Calculated properties

| crystal | symmetry | theory | γ_surf [J m-2] |
|---|---|---|---|
| Ga3LaBaO7(110) surface | Cmm2, no. 35 | r2SCAN meta-GGA | 1.43 |